Compound & Case & Functional & Remark & Result \\
\hline
m-hafnium dioxide & vacancy on the O sublattice ($\mathrm{V_{O}}$), O site with 4 Hf ligands, mean bond length 2.20 Å, net spin moment 0 μB when the charge is 0 and 1 μB when it is -1 & DD-r²SCAN + one-dimensional multiphonon theory with HSE06 coupling & such values missed their lab check badly, and real capture can be far faster & direct MPE electron capture cross section at room temperature (initial charge 0) 1.2e-14 cm² \\
4H-silicon carbide & Ni interstitial ($\mathrm{Ni_{i}}$), spin-polarized, total moment 2 μB at charge state +2 and 1 μB at charge state +1, not the lowest-energy structure but a metastable one at charge state +1 & HISS + one-dimensional multiphonon theory with HSE06 coupling & such values missed their lab check badly, and real capture can be far faster & direct nonradiative multiphonon hole capture cross section at room temperature, initial charge state +1 5.1e-17 cm² \\